At the ωB97M-V/C-PCM//B3LYP-D4 with no outer waters level, the aqueous equilibrium [ZrCl2(H2O)6]²⁺ + Cl⁻ ⇌ [ZrCl3(H2O)4]⁺ + 2 H2O (remark: the same calculation in ωB97M-V/SMD missed its lab check) shows a base-10 logarithm of the binding constant K at 25 °C of 10.3. According to ωB97M-V/SMD//B3LYP-D4 with no outer waters, the conversion of aqueous [Au(H2O)2]⁺ and C3H3N2⁻ into dissolved [Au(C3H4N2)(OH)] plus H2O (ligand, in any protonation state: imidazole) (remark: this method missed its lab check; the method's mean absolute error on like measurements is 8.1 log units) has a base-10 logarithm of the binding constant K at 25 °C of 27.0 and a standard reaction free energy ΔG° at 25 °C of -154.4 kJ/mol. According to ωB97M-V/SMD//B3LYP-D4 with 12 explicit outer waters, [Sn(NH3)4]²⁺(aq) + NH3(aq) ⇌ [Sn(NH3)5]²⁺(aq) (remark: this method missed its lab check; the method's mean absolute error on like measurements is 1.8 log units) has a base-10 logarithm of the binding constant K at 25 °C of 0.8 and a standard reaction free energy ΔG° at 25 °C of -4.7 kJ/mol. According to ωB97M-V/SMD//B3LYP-D4 with no outer waters, the reaction of [Zn(H2O)6]²⁺ with C2H7NO in water to give [Zn(C2H7NO)(H2O)4]²⁺ and 2 H2O (ligand, in any protonation state: ethanolamine) (remark: this method missed its lab check; the method's mean absolute error on like measurements is 8.1 log units) has a base-10 logarithm of the binding constant K at 25 °C of 6.6 and a standard reaction free energy ΔG° at 25 °C of -37.9 kJ/mol.